Compound, System, Theory, Remark, Reaction threshold energy from thermochemistry at 0 K [eV]
gas-phase dissociative electron attachment e⁻ + GaCl2(OPh) → GaCl(OPh)⁻ + Cl, -, B2GP-PLYP-D3(BJ)//ωB97X-D3(BJ), not checked against measurements, 1.11
"electron-induced fragmentation of a free Ga(SH) molecule into a singly charged gallium cation, neutral SH and 2 outgoing electrons", -, r²SCAN-D4//ωB97X-D3(BJ), not checked against measurements, 9.72
dissociative electron attachment to gas-phase B₂(OH)₄ producing HOBB(OH)₂⁻ and OH, parent molecule: tetrahydroxydiboron, ωB97M-V//ωB97X-D3(BJ), not checked against measurements; a ground state's spin is unsure, 6.21
gas-phase dissociative electron attachment e⁻ + TaMe3 → TaMe2⁻ + CH3, -, B2GP-PLYP-D3(BJ)//ωB97X-D3(BJ), not checked against measurements; a ground state's spin is unsure; spin-contaminated, 2.68
gas-phase dissociative electron attachment e⁻ + BBr3(PMe3) → BBr2(PMe3) + Br⁻, -, r²SCAN-D4//ωB97X-D3(BJ), not checked against measurements, 0.43
gas-phase dissociative ionization e⁻ + MoPhF5 → MoF5⁺ + Ph + 2 e⁻, -, B2GP-PLYP-D3(BJ)//ωB97X-D3(BJ), not checked against measurements, 11.62
ionizing electron–Rh(OH) collision yielding OH⁺ + Rh + 2e in the gas phase, -, B2GP-PLYP-D3(BJ)//ωB97X-D3(BJ), not checked against measurements; a ground state's spin is unsure; an atom's spin-orbit lowering may be too small, 15.88
gas-phase dissociative electron attachment e⁻ + In(O)Me → InMe + O⁻, -, PBE0-D3(BJ)//ωB97X-D3(BJ), not checked against measurements, 1.92